Calculated properties

[GGA-PBE] Mn₃Co₃Sn₂ intermetallic (No. 115): net magnetic moment μ = 1.47 μ_B/atom